{"compound": "CuPSiZr", "space_group": "P4/nmm", "method": "r2SCAN meta-GGA", "ħω_max [meV]": 46}
{"compound": "Hf3In3Rh2", "space_group": "P-62m", "method": "r2SCAN meta-GGA", "ħω_max [meV]": 23}
{"compound": "rhombohedral BaTiO3", "space_group": "R3m", "system": "holes", "method": "PBEsol on HSE06 bands + SOC", "remark": "At their thermal speed the carriers would travel less than 0.5 nm between collisions, so transport in bands, which the calculation assumes, doesn't hold", "ħω_max [meV]": 94}
{"compound": "B2La5N6", "space_group": "C2/m", "method": "r2SCAN meta-GGA", "ħω_max [meV]": 130}
{"compound": "IrTe2", "space_group": "C2/m", "method": "r2SCAN meta-GGA", "ħω_max [meV]": 26}
{"compound": "CaRhIn", "space_group": "Pnma", "method": "r2SCAN meta-GGA", "ħω_max [meV]": 26}
{"compound": "SrNiSi3", "space_group": "I4mm", "method": "r2SCAN meta-GGA", "ħω_max [meV]": 44}
{"compound": "Ba2CuPt", "space_group": "R3m", "method": "r2SCAN meta-GGA", "ħω_max [meV]": 20}
{"compound": "NiAs-type NiBi", "space_group": "P63/mmc", "method": "PBEsol + SOC", "ħω_max [meV]": 28}
{"compound": "AgSr", "space_group": "Pnma", "method": "r2SCAN meta-GGA", "ħω_max [meV]": 15}
{"compound": "chalcopyrite BCuSe2", "space_group": "I-42d", "system": "conduction-band electrons", "method": "PBEsol on HSE06 bands + SOC", "ħω_max [meV]": 76}
{"compound": "Nd2Ni7P4", "space_group": "Pmn21", "method": "DFT (PBEsol)", "ħω_max [meV]": 55}
{"compound": "N8TaTi7", "space_group": "Fm-3m", "method": "PBEsol + SOC", "ħω_max [meV]": 79}
{"compound": "La3Ni4Ga2", "space_group": "C2/m", "method": "r2SCAN meta-GGA", "ħω_max [meV]": 32}
{"compound": "GaGe3Zr2", "space_group": "Amm2", "method": "r2SCAN meta-GGA", "ħω_max [meV]": 32}
{"compound": "LaPtIn", "space_group": "P-62m", "method": "r2SCAN meta-GGA", "ħω_max [meV]": 20}
{"compound": "TaMoC", "space_group": "P4/nmm", "method": "r2SCAN meta-GGA", "ħω_max [meV]": 84}
{"compound": "B2 AgMg", "space_group": "Pm-3m", "method": "r2SCAN meta-GGA", "ħω_max [meV]": 32}
{"compound": "AgLi2Sn", "space_group": "F-43m", "method": "r2SCAN meta-GGA", "ħω_max [meV]": 44}
{"compound": "AuGa2", "space_group": "Fm-3m", "method": "r2SCAN meta-GGA", "ħω_max [meV]": 23}
{"compound": "InSSc2", "space_group": "R-3m", "method": "r2SCAN meta-GGA", "ħω_max [meV]": 45}
{"compound": "C49 TiSi2", "space_group": "Cmcm", "method": "r2SCAN meta-GGA", "ħω_max [meV]": 59}
{"compound": "Sn3GeO8", "space_group": "Immm", "system": "electrons", "method": "PBEsol on HSE06 bands", "ħω_max [meV]": 98}
{"compound": "CuLaSn", "space_group": "P63/mmc", "method": "r2SCAN meta-GGA", "ħω_max [meV]": 24}